Q: What does r2SCAN give for Sn substituting for Ga in GaAlSb2 (Pca21) (1 in 8)?
A: The lattice constant a is 7.565 Å, the lattice constant b is 7.567 Å, the lattice constant c is 7.567 Å and the change in volume per atom is 1.162 %.